Ge2ZrHfO6 in Pmm2 by DFT (LDA) -> theoretical band gap 1.41 eV
In2Cu3Ni3 in R-3m, #166 by DFT (LDA) -> theoretical band gap 0.00 eV